According to r2SCAN+rVV10, V2GaC(0001) on top of GaAs(111)B has a shortest interatomic distance across the interface of 2.47 Å and an interface dipole potential of -0.422 eV.
According to r2SCAN+rVV10, hexagonal Co(0001) on top of BAs(111)B has a shortest interatomic distance across the interface of 1.96 Å and an interface dipole potential of 0.206 eV.
At the r2SCAN+rVV10 level, Sc3InN(110) on top of AgInTe2(110) shows a shortest interatomic distance across the interface of 2.60 Å and an interface dipole potential of -1.46 eV.
According to r2SCAN+rVV10, MnGa(001) on top of CaS(100) has a shortest interatomic distance across the interface of 3.16 Å.